DFT results

Crystal, Space group, System, Theory, Result, measured
orthorhombic Pb2BiTaO6, "Pmm2, no. 25", -, rev-vdW-DF2, a 3.942 Å; lattice parameter b 7.974 Å; c lattice constant 5.395 Å; volumetric mass density 8.815 g cm⁻³; average nearest-neighbor distance 2.095 Å; minimum first-shell coordination distance d_min of Bi 2.235 Å, -
15R-SiC, R3m, +2.4% biaxial strain in the (0001) plane, PBEsol, a 3.154 Å; c lattice constant 37.61 Å; volumetric mass density 3.082 g cm⁻³; average nearest-neighbor distance 1.896 Å; minimum first-shell coordination distance d_min of C 1.894 Å; maximum first-shell bond length around carbon 1.922 Å, "unstrained SiC (15R, R3m): a = 3.073 Å, density = 3.21 g/cm³"
cubic perovskite LaAlO3, -, -, PBE, a 3.812 Å; volumetric mass density 6.409 g cm⁻³; average nearest-neighbor distance 2.064 Å; minimum first-shell coordination distance d_min of La 2.696 Å; maximum first-shell bond length around lanthanum 2.696 Å, "a = 3.778 Å (perovskite); LaAlO3 (pseudocubic perovskite, R-3c): density = 6.51 g/cm³ (single crystal, 298 K)"
orthorhombic MnCu7Sb4, "Amm2, no. 38", +1% strain applied along the [001] axis, PBE, a 4.019 Å; lattice parameter b 8.016 Å; c lattice constant 12.54 Å; volumetric mass density 8.108 g cm⁻³; average nearest-neighbor distance 2.639 Å; minimum first-shell coordination distance d_min of Mn 2.606 Å, -
orthorhombic Ti2NbAl5, "Pmm2, no. 25", -, PBEsol, a 3.880 Å; lattice parameter b 3.998 Å; c lattice constant 8.116 Å; volumetric mass density 4.267 g cm⁻³; average nearest-neighbor distance 2.738 Å, -
HfZrCl8, P2, +2% biaxial strain in the (100) plane, PBE+D3(BJ), a 6.172 Å; lattice parameter b 7.519 Å; c lattice constant 6.433 Å; volumetric mass density 3.271 g cm⁻³; average nearest-neighbor distance 2.389 Å; minimum first-shell coordination distance d_min of Cl 2.321 Å, -
orthorhombic ordered TaAs0.5P0.5, "Imm2, no. 44", +1.5% strain applied along the [010] axis, PBE, a 3.360 Å; lattice parameter b 3.469 Å; c lattice constant 11.53 Å; volumetric mass density 11.56 g cm⁻³; average nearest-neighbor distance 2.561 Å; minimum first-shell coordination distance d_min of As 2.616 Å, -
monoclinic Mo2Sn3S10, "C2/m, no. 12", -, rev-vdW-DF2, a 22.20 Å; lattice parameter b 3.477 Å; c lattice constant 8.430 Å; volumetric mass density 4.544 g cm⁻³; average nearest-neighbor distance 2.504 Å; angle between the a and c axes of the conventional cell 102.7 degrees, -